We ran r2SCAN meta-GGA on rhombohedral Sc$_5$MgCo$_4$(01$\bar{1}$5) surface (R$\bar{3}$m) and found that its surface formation energy is 1.64 J m⁻².
When tetragonal Mn$_4$Co$_5$Ga(101) surface (P4/mmm) is calculated with r2SCAN meta-GGA, the surface formation energy is 2.17 J m⁻².
We ran r2SCAN meta-GGA on rhombohedral Pd$_4$Al$_3$Ge(11$\bar{2}$3) surface (R3) and found that its surface formation energy is 1.44 J m⁻².
When hexagonal Hf$_6$CoGa$_2$(11$\bar{2}$0) surface (P$\bar{6}$2m) is calculated with r2SCAN meta-GGA, the surface formation energy is 1.89 J m⁻².
When cubic V$_6$GeP(312) surface (Pm$\bar{3}$) is calculated with r2SCAN meta-GGA, the surface formation energy is 2.59 J m⁻².
When the (121) surface of HfVMo (Imma) is calculated with r2SCAN meta-GGA, the surface formation energy is 2.58 J m⁻².
When hexagonal La$_2$RhSi$_3$(11$\bar{2}$1) surface (P6/mmm) is calculated with r2SCAN meta-GGA, the surface formation energy is 1.30 J m⁻².
When the (311) surface of HgFe2O4 (Fd-3m) is calculated with r2SCAN meta-GGA (remark: perhaps lowered by a distortion), the surface formation energy is 0.90 J m⁻².
We ran r2SCAN meta-GGA on tetragonal Pt$_4$SeS$_3$(203) surface (P$\bar{4}$m2) (remark: may be polar) and found that its surface formation energy is 1.00 J m⁻².
We ran r2SCAN meta-GGA on gamma′-TaCo$_3$(221) surface and found that its surface formation energy is 2.86 J m⁻².
When monoclinic Cu$_2$Ga$_2$Se$_3$S(101) surface (C2) is calculated with r2SCAN meta-GGA, the surface formation energy is 0.50 J m⁻².
When the (1 0 4) surface of CePd2Al2 (P4/nmm, #129) is calculated with r2SCAN meta-GGA, the surface formation energy is 1.35 J m⁻².
We ran r2SCAN meta-GGA on the (321) surface of Nb5Cu4Si4 (I4/m) and found that its surface formation energy is 2.33 J m⁻².
We ran r2SCAN meta-GGA on half-Heusler LiCdP(211) surface and found that its surface formation energy is 0.81 J m⁻².
We ran r2SCAN+rVV10 on trigonal Mg$_2$ZnP$_2$(10$\bar{1}$2) surface (P3m1) and found that its surface formation energy is 0.88 J m⁻².
We ran r2SCAN meta-GGA on half-Heusler titanium nickel tin(210) surface (F$\bar{4}$3m) (treated as non-magnetic) and found that its surface formation energy is 2.15 J m⁻².